Simulation summary

crystal; symmetry; method; remark; volume [Å³ per atom]
WVO4; Cmmm; CHGNet 0.3.0 (machine-learned potential); doubtful: it relaxed to a cell whose proportions differ from the given one's by over 8%; 11